Calculated properties

RPBE predicts that SiO2 [P41212] (α-cristobalite structure, in tension along [001], other stresses relaxed) (remark: past the first instability in r2SCAN) has a true tensile stress (at 5% tensile strain) of 2.55 GPa, a true tensile stress (at 7.5% tensile strain) of 3.88 GPa, a true tensile stress (at 10% tensile strain) of 5.38 GPa, a true tensile stress (at 12.5% tensile strain) of 7.50 GPa, a true tensile stress (at 13.8% tensile strain) of 8.98 GPa and a true tensile stress (at 15% tensile strain) of 10.3 GPa.
HSE predicts that a pair made of S on the O site and Li on the Ga site (SO–LiGa) in β-Ga2O3 [C2/m, No. 12] (charge -1, spin 1/2, on the Ga site with 4 O at a mean 1.84 Å and the O site with 3 Ga at a mean 1.91 Å, about Cs symmetry, nucleus: Li with 3 O at 1.82 to 1.83 Å and 1 S at 2.37 Å, part of the defect, 2.37 Å from the atom with the most spin) (remark: this charge is never the stable one) has an isotropic ⁷Li hyperfine coupling a of -2.12 MHz, an axial ⁷Li hyperfine coupling b (A∥ = a + 2b) of 1.69 MHz, a quadrupole coupling eQVzz/h of ⁷Li of -0.38 MHz, a field-gradient asymmetry η of 0.20 and a net spin on the atom (in its Voronoi cell) of 0.009 electrons.
DD-PBE0 on HSE06 geometries predicts that Co on a lattice site (CoGe) in diamond-cubic Ge (at the measured lattice, charge -1, spin 1, about C3v symmetry, nucleus: Co with 4 Ge at 2.36 to 2.39 Å, part of the defect and with the most spin) (remark: a mean over unlike nuclei or directions; sensitive to the k-mesh) has a net spin on the atom (in its Voronoi cell) of 1.714 electrons.
LAK on r²SCAN geometries predicts that P6_3mc AlN with a substitutional Ge_Al concentration of 6.7×10²⁰ cm⁻³ (1.39% of Al sites) (periodic dopants in charge state q = 0, undoped lattice parameters from r2SCAN, w/o SOC) (remark: not checked against measurements) has a calculated mean energy of the majority-spin impurity band in the gap (above the valence band edge) of 4.01 eV, a calculated bottom of the majority-spin impurity band in the gap (above the valence band edge) of 3.93 eV, a calculated top of the majority-spin impurity band in the gap (above the valence band edge) of 4.04 eV, a filling of the majority-spin impurity band in the gap of 100 %, a share on Ge of the majority-spin impurity band in the gap of 35 % and a share on Ge's neighbors of the majority-spin impurity band in the gap of 51 %.
ωB97M-V/SMD//B3LYP-D4 predicts that the aqueous cleavage of the Si-C bond of Si(OH)3-CH3 (a cluster model of a low-k organosilicate) by HF2⁻ (6 further explicit waters, etchant at 1 mol/L, an alternative to the lowest path found, associative path) (remark: this method missed its lab check) has a Gibbs energy barrier at 25 °C (largest rise from the reactants or any minimum reached first) of 152.9 kJ/mol.
LC-ωPBE-D3(BJ)/SMD//B3LYP-D4 with no outer waters predicts that complex formation in water (C2H4O3 + [Ge(OH)6]²⁻ → [Ge(C2H2O3)(OH)4]²⁻ + 2 H2O) (ligand, in any protonation state: glycolate) (remark: not checked against measurements, and ωB97M-V/SMD's mean absolute error on binding constants is 9.3 log units) has a log10 of the equilibrium constant at 25 °C of 16.3.
LAK on r²SCAN+rVV10 geometries gives Cl-doped 2H-WS2 (P63/mmc) with 1.56% of S sites substituted (5.7×10²⁰ cm⁻³) (layered bulk, q = 0 dopants in a periodic supercell, cell fixed at the host r2SCAN+rVV10 lattice, dopant site m, spin-orbit coupling not included) (remark: not checked against measurements; another form is close in energy, and other methods may prefer it) a magnetic moment per dopant of 1 μB, a magnetic moment on Cl of 0.08 μB and a magnetic moment on Cl's neighbors of 0.79 μB.
HSE06 at r²SCAN's lattice gives a pair made of H at an interstitial site and S on a lattice site (H_i–S_C) in cubic diamond (C) (charge -1, Cs symmetry, local vibrational mode: the 3rd highest of 3, a bend or wag of H across its bond to S) a harmonic wavenumber of 1740 cm-1.
HSE06 on r²SCAN geometries gives an O atom (bonded to 2 In and 2 Zn at 2.00 to 2.23 Å) in amorphous InZnO_x (In/Zn = 2/1) (defect-free, melt-quenched sample 7) (remark: such values missed their lab check; a learned potential made the glass) a quadrupole coupling C_Q of ¹⁷O of -2.80 MHz.
a mean-field microkinetic model on rev-vdW-DF2 (worse than guessing on published processes) gives thermal ALD of NiSi on Ni/Si-terminated NiSi(010) (axes b < a < c) from NiCp(NO), then SiH4, then H2 (doses: 10 Pa for 2 s then 100 Pa for 10 s then 100 Pa for 10 s, with 5 s purges) (remark: this model missed its lab check; growth from the precursor alone may be false; the model has no sink for the precursor's carbon, so any that stays limits growth; saturation is unsure, as dense layers rebuild the surface; self-limited growth, off the film's composition, with solid SiO2 favoured) a net Ni growth per cycle (400 °C) of 0.56 atoms/nm² and a net Si growth per cycle (400 °C) of 1.1 atoms/nm².
r²SCAN ΔSCF on r²SCAN+rVV10 geometries gives a Si atom (bonded to 2 H and 2 N, and to O of the surface) of intact adsorbed SiH2(NHtBu)2 on (-111)-oriented monoclinic ZrO2 after surface hydroxylation (4.5 × 10¹⁴ OH/cm² in bridging sites) (coverage 0.75 × 10¹⁴ cm⁻²) (remark: its lab check passed, but had no case like this; a bond of the surface opens) a core-level Si 2p3/2 binding energy (from the vacuum level of the adsorbate-free surface, calibrated to one measured line) of 105.89 eV.
r²SCAN-D4//ωB97X-D3(BJ) predicts that gaseous PMe2(NEtMe) (name: (ethylmethylamino)dimethylphosphine) (remark: not checked against measurements) has a vertical ionization energy of 7.81 eV and an adiabatic ionization energy of 6.81 eV.
r²SCAN+rVV10//rev-vdW-DF2 predicts that Al(acac)I adsorbed on Al/Cu-terminated θ-CuAl2(101) (acac: acetylacetonate) (remark: the same calculation in rev-vdW-DF2 missed its lab check) has a formation energy (against Al(s), CH4(g), H2O(g), HI(g) and H2(g)) of 1.54 eV.
dielectric-dependent r²SCAN hybrid on r²SCAN geometries predicts that Cr on Si's site at the 90° Shockley partial in Si [Fd-3m, No. 227] (Burgers vector 1/6⟨112⟩, line along ⟨110⟩, glide plane (111), core structure: glide set, with the double-period reconstruction, one defect per 15.4 Å of line) (remark: the same calculation in r2SCAN missed its lab check) has a binding energy to the dislocation (positive if they attract, Fermi level at mid-gap, charge -1 at the core and 0 in the bulk) of 0.78 eV.
r²SCAN on r²SCAN+rVV10 geometries predicts that reacted InMe3 (split into CH3In (on Cu) and 2 × CH3 (on Cu)) on uncovered (100) face of copper (coverage 0.99 × 10¹⁴ cm⁻²) (remark: other products may be lower) has a work function with the adsorbate of 3.98 eV.
ωB97M-V/SMD//B3LYP-D4 gives the fourth transition state in the aqueous cleavage of the Si-H bond of SiF3-H by NH2O⁻ (3 further explicit waters, etchant at 1 mol/L, associative path; at this point: Si-H breaks and H transfer) a Si-H Wiberg bond order (bond to the leaving group) of 0.32, an intrinsic atomic orbital charge on the central Si of 1.85 e and an intrinsic atomic orbital charge on the leaving H of -0.20 e.
r²SCAN+rVV10 gives the band of the skeletal bend at Mo bonded to five F and two O (mixed with the skeletal bend at Hf bonded to F and six O; the lower in wavenumber of 2 such; one mode per cell) at the reacting site after the step O-H* + MoF6 → O-MoF5* + HF on hydroxylated monoclinic HfO2(-111), with 2.3 terminal OH and 2.3 bridging OH per nm² (1.3 nm² cell) (remark: other bonds also changed, which the equation doesn't show; the product may have lower forms; less sure, as it couples to atoms that were held) a share of the named motion in the band of 55 %.
PBEsol on HSE06 geometries predicts that a pair made of Ge on the Al site and Ga on the Al site (GeAl–GaAl) in alpha-Al2O3 (charge 0, spin 1/2, about C3 symmetry, nucleus: O with 4 Al at 1.84 to 1.99 Å, 4.19 Å from the atom with the most spin, mean of 3 alike) (remark: this charge is never the stable one) has an isotropic ¹⁷O hyperfine coupling a of -7.04 MHz, an axial ¹⁷O hyperfine coupling b (A∥ = a + 2b) of -0.89 MHz, a quadrupole coupling eQVzz/h of ¹⁷O of 2.06 MHz and a net spin on the atom (in its Voronoi cell) of 0.006 electrons.
RPBE ΔSCF on r²SCAN+rVV10 geometries gives a Cl atom (bonded to In, and to Ti of the surface; one of 3 alike) of intact adsorbed InCl3 on clean (100) surface of TiN (coverage 0.86 × 10¹⁴ cm⁻²) (remark: not checked against measurements; partly dissociated, with a bond stretched by over 18%) a core-level Cl 2p3/2 binding-energy shift (relative to Cl bonded to In in gaseous InCl3, after adding the adsorbate-free surface's work function) of -4.76 eV.
RPBE on r²SCAN geometries gives migration of the Re interstitial in TiTaN2 [I4_1/amd, No. 141] (alloy with ordered site occupancies) (remark: not checked against measurements) a migration barrier (along [100]) of 1.30 eV, a migration barrier (in all three dimensions) of 1.44 eV and a solution energy at the highest saddle (against bulk Re) of 9.94 eV.
r²SCAN gives an O atom (bonded to 2 In and 1 Ga; 3.68 Å from the defect) at interstitial H (charge +1; as a hydroxyl; nearest metals In at 2.4 Å, In at 2.4 Å, In at 2.8 Å, In at 2.9 Å and In at 2.9 Å) in amorphous InGaO_x (In/Ga = 3/1) (remark: such values missed their lab check; a learned potential made the glass) a quadrupole coupling C_Q of ¹⁷O of 5.47 MHz and a field-gradient asymmetry η of 0.61.
LAK on r²SCAN geometries gives a Zn atom (bonded to 4 O; 3.56 Å from the defect) at an O vacancy holding one H (charge +1; as H on metal; the missing O was bonded to 2 In and 2 Zn; nearest metals Zn at 1.9 Å, In at 2.2 Å, In at 2.4 Å, Zn at 2.7 Å and Zn at 3.6 Å) in amorphous InZnO_x (In/Zn = 1/5) (remark: such values missed their lab check; a learned potential made the glass) a quadrupole coupling C_Q of ⁶⁷Zn of 14.0 MHz.
r²SCAN gives an O atom (of a hydroxyl; neighbours Ga at 1.92 Å (which has 4 O), In at 2.24 Å (5 O); H at 0.996 Å; 1.0 Å from the defect) at interstitial H (charge -1; as a hydroxyl; nearest metals Ga at 2.6 Å, In at 2.7 Å, Ga at 2.8 Å, Ga at 2.9 Å and Ga at 3.2 Å) in amorphous InGaO_x (In/Ga = 1/5) (remark: not checked against measurements; a learned potential made the glass; metals trap two of the electrons, and in HSE06 such forms are almost never as stable as charge +1; includes a lasting rearrangement of the glass; without the cell's charged background, about 0.2 eV higher per unit of positive charge; with the core hole its sign may differ) an initial-state O 1s binding-energy shift (relative to its element's mean in the defect-free film) of 0.60 eV and an initial-state O 1s binding-energy shift (relative to the same atom without the defect) of 0.60 eV.
r²SCAN + harmonic transition-state theory gives an extra Cl atom in amorphous Ru70Ta30 (mean over cells, no tunneling) (remark: not checked against measurements; a most stable site has a host atom moved to another place, and a lower one may have been missed; an unconverged hop may be higher; for H in metallic glasses such barriers are mostly above the measured ones; a learned potential made the glass; may be off by several orders of magnitude) a log10 of the diffusivity in m²/s (25 °C) of -40.4, a log10 of the diffusivity in m²/s (100 °C) of -33.7 and a log10 of the diffusivity in m²/s (400 °C) of -21.8.
ωB97M-V/SMD//B3LYP-D4 predicts that Si–N bond cleavage in Si(CH2SiH3)(OH)2-NHSiH3 (a cluster model of SiCN) by H2F3⁻ in aqueous solution (1 M etchant, 3 more waters treated explicitly, associative channel) (remark: this method missed its lab check; the change with temperature is unreliable; ωB97M-V's Si-N barriers are far below those from measured etch rates) has a Gibbs energy barrier at 80 °C (largest rise from the reactants or any minimum reached first) of 66.0 kJ/mol and a log10 of the Eyring rate per bond in s⁻¹ (80 °C, 1 mol/L of etchant) of 3.1.
r²SCAN on HSE06 geometries predicts that Cu on the Hf site (CuHf) in hafnon (HfSiO4) (charge +1, spin 2, about C1 symmetry, nucleus: O with 1 Si at 1.64 Å, 1 Cu at 1.93 Å and 1 Hf at 2.16 Å, 1.93 Å from the atom with the most spin) (remark: a lower, rearranged state exists; in a test radical the isotropic part was over 25% off the all-electron value) has an isotropic ¹⁷O hyperfine coupling a of -16.7 MHz and an axial ¹⁷O hyperfine coupling b (A∥ = a + 2b) of -12.4 MHz.
r²SCAN+rVV10 predicts that one B atom on suspended h-BN monolayer with 6 O atoms substituted at the rim of a four-atom vacancy made of one N and its three neighbours (remark: r2SCAN+rVV10 missed the one such barrier measured; the top is that of leaving the landing site, not of the opening itself; changing places with one of the sheet's atoms may be far easier) has a barrier to pass through the sheet from where it lands of 2.37 eV, an energy relative to the free atom (at the transition state for passing through) of -0.13 eV and an energy relative to an adatom on the pristine sheet (at the transition state for passing through) of 0.50 eV.
LAK with a full core hole on r²SCAN geometries predicts that an O atom (neighbours Ga at 1.82 Å (which has 4 O), In at 2.11 Å (6 O), In at 2.14 Å (6 O); 3.88 Å from the defect) at an O vacancy (charge 0; the missing O was bonded to 1 In and 2 Ga; nearest metals Ga at 1.6 Å, Ga at 1.8 Å, In at 2.2 Å, Ga at 3.2 Å and Ga at 3.5 Å) in amorphous In-Ga oxide (In:Ga = 1:2) (1 eV broadening, energy scale calibrated to ZnO's measured peak) (remark: not checked against measurements; a learned potential made the glass) has a peak cross-section of the O K-edge absorption (1st of 3 peaks) of 1.11 Mb, a peak cross-section of the O K-edge absorption (2nd of 3 peaks) of 0.82 Mb and a peak cross-section of the O K-edge absorption (3rd of 3 peaks) of 0.77 Mb.
r²SCAN+rVV10 predicts that single H atom on free-standing 1H-WS2 (monolayer), two S vacancies, one per face, at the shortest possible distance (activated complex for permeation) has a net spin moment of 1 μB.
a mean-field microkinetic model on RPBE//rev-vdW-DF2 (worse than guessing on published processes) gives thermal ALD of NiAl on Al-terminated NiAl(100) from Ni(iPr-dad)2, then Al(CH3CH(CH2)CH3)3 (doses: 10 Pa for 2 s then 100 Pa for 10 s, with 5 s purges, iPr-dad: 1,4-diisopropyl-1,4-diazabutadiene) (remark: this model missed its lab check; the model has no sink for the precursor's carbon, so any that stays limits growth; no growth of NiAl; that may be false, as this functional puts deposition too far uphill; not yet steady) a net Al growth per cycle (100 °C) of 0.0070 atoms/nm², a net Ni growth per cycle (100 °C) of 0.00 atoms/nm², a net Al growth per cycle (200 °C) of 0.015 atoms/nm², a net Ni growth per cycle (200 °C) of 0.00 atoms/nm², a net Al growth per cycle (300 °C) of 0.10 atoms/nm² and a net Ni growth per cycle (300 °C) of 0.00 atoms/nm².
r²SCAN predicts that an O vacancy holding one H (charge 0; as H on metal; the missing O was bonded to 3 In and 1 Zn; nearest metals Zn at 1.8 Å, In at 1.9 Å, In at 2.3 Å, In at 2.3 Å and Ga at 3.5 Å) in amorphous InGaZnO4 (a-InGaZnO4) (remark: not checked against measurements; a learned potential made the glass; it may ionize in a larger cell; this form is never the stable one in HSE06) has a standard deviation of the whole ESR pattern from In, Ga and H hyperfine splittings of 414.0 mT, a standard deviation of the whole ESR pattern from In, Ga and H hyperfine splittings (without the nucleus that adds most) of 45.3 mT and a participation ratio of the spin (as a share of a cell of about 170 atoms) of 0.050.
rev-vdW-DF2 predicts that CO adsorbed on the Si-terminated NiSi2(111) surface precovered with 15.6 Si atoms/nm² (A = 1.15 nm²) (remark: this method missed its lab check on clean surfaces; it binds differently on the clean surface) has a change in adsorption energy from the clean surface (positive if weaker) of 0.15 eV.